tetragonal Be2HfNi4Si2(111) slab (No. 123), spin-paired calculation by DFT-r2SCAN → E_vac − EF 4.49 eV
monoclinic Nb6TaW3(20-1) slab (No. 11) by DFT-r2SCAN → E_vac − EF 3.83 eV
tetragonal BMn(110) slab (No. 141) by DFT-r2SCAN → E_vac − EF 4.82 eV
ThNi2RuBe2 (Cmmm), (110) surface, no spin by DFT-r2SCAN → E_vac − EF 3.09 eV
orthorhombic Rh4ScSi2(001) slab (No. 62) by DFT-r2SCAN → E_vac − EF 4.57 eV
orthorhombic CoNi(001) slab (No. 51) by DFT-PBEsol → E_vac − EF 5.01 eV
cubic GaLuRu2(331) slab (No. 225) by DFT-r2SCAN → E_vac − EF 3.58 eV
tetragonal MgPd2(110) slab (No. 139) by DFT-r2SCAN → E_vac − EF 4.33 eV